[LDA] Ge4SSe3 (Pm) (remark: doubtful): mean electron effective mass = 0.25 m_e